compound, system, functional, remark, defect formation energy [eV]
zinc blende InN, "neutral In vacancy, 32-atom cell, In-rich", SCAN, doubtful: it includes the strain energy of another functional's geometry, 6.20